Computed values

* TiSrGeO5 in #14, neutral vacancy on the Ge sublattice (V_{Ge}), Ge-rich conditions: r²SCAN E_form 8.55 eV
* AuCu3Ba2 in #69, Mössbauer hyperfine parameters of 197Au: r²SCAN ΔE_Q(Au) 2.61 mm/s, zz component of the Au electric-field-gradient tensor in its principal axis system 24.6 ×10²¹ V/m², (V_xx − V_yy)/V_zz at the Au site 0.05
* Ce2H2BrCl3 in #156: r²SCAN+rVV10 shifted to the HSE06 gap refractive index perpendicular to the c axis at 589 nm 1.89, refractive index along the c axis at 589 nm 1.77
* AuBa6P3 in #11: r²SCAN+rVV10 zz component of the Au electric-field-gradient tensor in its principal axis system 23.8 ×10²¹ V/m², (V_xx − V_yy)/V_zz at the Au site 0.99, Au quadrupolar coupling constant C_Q (absolute value) 315 MHz, highest ν_NQR(Au) 181 MHz
* Ra2LaPtO6 in Fm-3m: HSE06 theoretical electronic band gap 0.66 eV
* BaMgP in P4/nmm: r²SCAN+rVV10 magnetic moment per atom 0.00 μB per atom
* Hg2GeO4 in #70, La incorporated on the Hg sublattice (La_{Hg}): r²SCAN+rVV10 with HSE06 band edges (remark: further charges may be stable) (0/+) CTL above the VBM 2.24 eV
* monolayer Bi2Se3 stacked on monolayer antimonene: r²SCAN+rVV10 with HSE06 band edges (remark: unreliable, as it has next to no gap) band offset CBM(top layer) − CBM(bottom layer) -1.923 eV
* NaCsSe in #129, n-type conduction: HSE06 with spin–orbit coupling peak relaxation-time-normalized power factor at 600 K 8.5 ×10¹⁰ W/(m K² s), peak relaxation-time-normalized power factor at 900 K 18 ×10¹⁰ W/(m K² s)
* HfGeTe in #129: r²SCAN with spin–orbit coupling (remark: The undoped crystal's own electrons and holes change the coefficient by 10 μV/K or more up to 10²¹ per cm³ at 300 K, up to 10²¹ at 600 K and up to 10²¹ at 900 K, and the second set's often at heavier doping and lower temperature too. Those values, of which some even have their sign reversed, hang on the overlap, and on giving electrons and holes the same relaxation time. r2SCAN can close a real gap. HSE06 gives these bands no gap) thermopower S (undoped, T = 300 K) -3 μV/K
* Ta6O19Te2 in #176, W incorporated on the Ta sublattice (W_{Ta}): r²SCAN+rVV10 with HSE06 band edges ZPL (h⁺ capture at q = 0) 3.27 eV, Franck-Condon shift d_FC for capture of a hole by a center of charge 0 0.69 eV, ⟨ħω⟩ (h⁺ capture, initial q = 0) 92 meV, classical barrier ΔE_b for non-radiative hole capture in the 0 charge state 2.42 eV, PL band maximum ħω_max for radiative capture of a VBM hole in charge state 0 2.58 eV, full width at half maximum of the emission band at 300 K for hole capture at charge 0 0.61 eV
* Ga4AuSr in #63: r²SCAN Au quadrupolar coupling constant C_Q (absolute value) 42.0 MHz, highest ν_NQR(Au) 21.1 MHz